Computed values

crystal  space group  system  theory  result
Hf3GaC  Cmcm  (130) surface  r²SCAN  work function 4.0 eV
rhombohedral Rb₃CuTe₂  R3̄c, no. 167  -  r²SCAN+rVV10  net moment 0.0 μB per atom